First-principles data

According to DFT (r2SCAN), As6 Ca3 Sc1 Zr2 (C2/m) has an interband ε2 (3 eV) of 5.8 and an interband ε2 (5 eV) of 10.
According to r²SCAN+rVV10, As1 La4 Sn1 Te2 (P2/m) has an interband ε2 (0.5 eV) of 1.5, an interband ε2 (0.75 eV) of 1.7, an interband ε2 (1 eV) of 3.9, an interband ε2 (1.25 eV) of 7.6, an interband ε2 (1.5 eV) of 8.1 and an interband ε2 (2 eV) of 6.5.